formula	system	functional	q_Bader(Pd) [e]	Hirshfeld moment on Pd [Bohr magnetons]	total magnetization [Bohr magnetons]	shortest Pd-C distance [Å]
Pd on free-standing graphene with an O_4 divacancy (O substituting rim carbons)	where it lands	r2SCAN+rVV10	0.10	0.00	0	2.09